DFT results

With ωB97M-V/SMD//B3LYP-D4 with no outer waters, we obtain for [Co(C2H3O2)3(H2O)3]- in aqueous media (octahedral, quartet, ligand bound by 3 carboxyl O; ligand, in any protonation state: acetate) an intrinsic atomic orbital partial charge on cobalt of 1.39 e, a mean intrinsic atomic orbital charge per acetate ligand of -0.77 e, a mean IAO partial charge on the H₂O ligands of -0.03 e, a most positive H atomic charge (IAO) of 0.414 e and a spin population on Co of 2.79.
With B3LYP-D4/C-PCM, we obtain for Sn-N cleavage by F⁻(aq) in SnF3-NHSn(OH)3 (oxidized Sn nitride surface, cluster model) (3 added explicit waters, c(etchant) = 1 mol/L, via initial addition of the new group to the metal) (remark: this method missed its lab check; a lower path may exist; the metal has fewer neighbors than in many solids, so may react far more easily than its film; the metal may hold too few waters; ωB97M-V's barriers on metals are below measured ones; forms with a further bridge, which can be much lower, were left out) an increase in Gibbs energy at 25 °C across the pair of points setting the barrier in ωB97M-V of 114.3 kJ mol⁻¹.
Calculations on cubic BN (F-43m) with Ge on 1.56% of the B sites (1.3×10²¹ cm⁻³) (periodic array of neutral dopants, at the undoped r2SCAN lattice, no spin-orbit coupling) with DFT (r2SCAN) (remark: not checked against measurements) yield a height of the Fermi level above the conduction band bottom in the undoped crystal with the same free-electron density and a uniform neutralising background of 0.481 eV.
With r2SCAN+rVV10, we obtain for the reaction Ta(NtBu)(NEt2)3 → Ta(NtBu)(NEt2)2* + NEt2* (dissociative adsorption) on bare α-Al2O3(0001) (computational cell spanning 1.37 nm^2) (remark: charges from the smooth valence density) an atoms-in-molecules (Bader) charge on the reacting oxygen in the activated complex of -1.57 e, an atoms-in-molecules (Bader) charge on the reacting aluminum in the activated complex of 2.46 e, an atoms-in-molecules (Bader) charge on the reacting tantalum in the activated complex of 2.47 e and an atoms-in-molecules (Bader) charge on the reacting nitrogen in the activated complex of -1.44 e.
With collision-limit rate theory on ωB97M-V//ωB97X-D3(BJ), we obtain for the reaction of ZrF4 with H2O2 to form Zr(OOH)F3 and HF in the gas phase (remark: this method missed its lab check on rates; no saddle was found, and the real rate may be far lower) a common logarithm of an upper bound on the high-pressure-limit reaction probability per collision at 100 °C of -4.1, a common logarithm of an upper bound on the high-pressure-limit reaction probability per collision at 200 °C of -3.2, a common logarithm of an upper bound on the high-pressure-limit reaction probability per collision at 300 °C of -2.7 and a common logarithm of an upper bound on the high-pressure-limit reaction probability per collision at 400 °C of -2.3.
With PBEsol on r2SCAN geometries, we obtain for cobalt impurity atoms dissolved in RuSi (space group Pm-3m, cubic) (element-rich limits at μi = μi(pure element) or where a vacancy formation energy reaches zero, other compounds neglected) (remark: not checked against measurements; a structure wasn't relaxed in its final electronic state) an equilibrium Ea for interstitial diffusion from the ground-state site, Ru-rich of 5.49 eV and an equilibrium Ea for interstitial diffusion from the ground-state site, Si-rich of 6.41 eV.
With r2SCAN on r2SCAN+rVV10 geometries, we obtain for the adsorbed product of the step O-H* + AlCl3 → O-AlCl2* + HCl on amorphous Ta2O5 with 4.7 OH groups/nm² (θ = 0.79 nm⁻²) (remark: one small patch, and a learned potential made the glass; the surface is metastable, as it has a lower form; the product may have lower forms) a vacuum level (VL) shift due to the adsorbate, referenced to the adsorbate-free surface of 1.27 eV.
With r2SCAN-D4/SMD//B3LYP-D4, we obtain for the aqueous hydrolysis of the Si–N bond in the silicon nitride cluster model Si(NH2)3–N(SiH3)2, assisted by acetic acid (3 additional explicit H₂O, etchant at 1 mol L⁻¹, associative reaction path) (remark: this method missed its lab check) a Gibbs free energy of the reactant complex relative to the separated reactants at 25 °C of -3.0 kJ mol⁻¹, a Gibbs free energy at 25 °C of adduct intermediate Int1 referenced to the infinitely separated reactants of -6.2 kJ mol⁻¹, a Gibbs free energy of the second intermediate (adduct) relative to the separated reactants at 25 °C of -8.7 kJ mol⁻¹, a G(TS3, H transfer) − G(isolated reactants) at 25 °C of -2.5 kJ mol⁻¹, a ΔG(separated reactants → adduct IM3) at 25 °C of -3.6 kJ mol⁻¹ and a relative Gibbs energy of TS4 (Si-N bond breaking, 25 °C, separated reactants set to zero) of 1.0 kJ mol⁻¹.
Calculations on the reaction Rh(MeCp)(chd)* + O* → Rh(MeCp)* + cyclo[CH(O)CH2CH2CHCHCH]* on Rh(111) (chd: 1,3-cyclohexadiene) with optB88-vdW//rev-vdW-DF2 (remark: the same calculation in rev-vdW-DF2 missed its lab check; only an estimate, as no saddle converged; further bonds break past the saddle) yield an ETS − EIS, with the reactants adsorbed separately as the initial state of 1.84 eV.
With hybrid DFT (HSE06), we obtain for the complex formed by the boron vacancy and boron-site magnesium (VB–MgB) in BN (space group F-43m, cubic) (charge -1, spin 1/2, about C1 symmetry, nucleus: B with 4 N at 1.53 to 1.58 Å, 1.53 Å from the atom with the most spin) (remark: the ground state is unsure; in a test radical the isotropic part was over 25% off the all-electron value) a ¹¹B isotropic HFCC of -17.1 MHz and a ¹¹B anisotropic hyperfine constant b (A∥ = a + 2b) of 3.00 MHz.
With ωB97M-V/SMD//B3LYP-D4, we obtain for the second transition state in the aqueous oxidation of the Ge-Ge bond of Ge(OGeH3)2(GeH3)-GeH3 (a cluster model of germanium under its native oxide) by H2O2 (3 further explicit waters, etchant at 1 mol/L, multistep oxidation; at this point: Ge-O forms, Ge-Ge breaks and O-O breaks) a Wiberg bond order (WBO) of the germanium–germanium bond to the leaving group of 0.74, an IAO-derived charge of the germanium center of 0.98 e and a net atomic charge of the leaving Ge from IAO population analysis of 0.29 e.
With DFT (r2SCAN), we obtain for a Zn atom (neighbours O at 1.95, 1.98 and 2.05 Å; H at 1.70 Å; nearest metal In at 3.03 Å; 1.7 Å from the defect) at an O vacancy holding one H (charge -1; as H on metal; the missing O was bonded to 1 In and 3 Zn; nearest metals Zn at 1.5 Å, Zn at 1.9 Å, In at 2.2 Å, Zn at 2.7 Å and Zn at 2.9 Å) in amorphous In-Zn oxide (In:Zn = 1:3) (remark: not checked against measurements; a learned potential made the glass; it may ionize in a larger cell; metals trap two of the electrons, and in HSE06 such forms are almost never as stable as charge +1; without the cell's charged background, about 0.2 eV higher per unit of positive charge; with the core hole its sign may differ) an initial-state contribution to the Zn 1s binding energy shift from the average over Zn atoms in the defect-free film of 0.54 eV and a defect-induced initial-state shift in the Zn 1s binding energy of the same atom of -0.40 eV.
Calculations on an added O atom (bonded to 2 Zn at 1.98 to 2.01 Å and 2 In at 2.13 to 2.29 Å; 0.8 Å into the amorphous In3GaZn2O8 from the interface) at interstitial O (charge -2; 0.8 Å into the amorphous In3GaZn2O8 from the interface) in a stack of amorphous HfO2 on amorphous In3GaZn2O8 with hybrid DFT (HSE06) (remark: one small model of the interface; includes a wider rearrangement of the stack) yield a ground-state intrinsic atomic orbital charge q_IAO of O of -1.09 e.
With DD-r2SCAN, we obtain for the complex formed by nitrogen in an interstitial position and substitutional carbon (N_i–C_Si) in diamond cubic Si (M_tot = 1 μ_B at q = 0, M_tot = 0 μ_B at q = -1) (remark: such values missed their lab check) an emission linewidth at 0 K for hole capture by the -1 charge state of 0.17 eV.
Calculations on the N adatom on Cp-covered Ir(111) (1.9 Cp nm⁻²) (periodic surface cell of 1.61 square nanometres) with RPBE//rev-vdW-DF2 (remark: the same calculation in rev-vdW-DF2 missed its lab check on clean surfaces; the layer has a lower arrangement that the search missed; the clean surface's cell may differ in width) yield a change in adsorption energy relative to the clean surface (positive = weaker binding) of 0.06 eV.
Calculations on a surface Zr atom (bonded to 7 O, and to F of the adsorbate; 1.6 Å below the adsorbate-free surface's top heavy atom) beside intact adsorbed WF6 on OH-terminated m-ZrO2(-111) (4.5 bridging OH nm⁻²) (θ = 0.75 nm⁻²) with HSE06 ΔSCF on r2SCAN+rVV10 geometries (remark: its lab check passed, but had no case like this; its calibration, in a metal, may not carry over; a bond of the surface opens; less sure for a transition metal in a compound) yield a binding energy Eb of the zirconium 3d5/2 level with respect to the vacuum level of the surface without adsorbates (calibrated to one measured line) of 186.63 eV.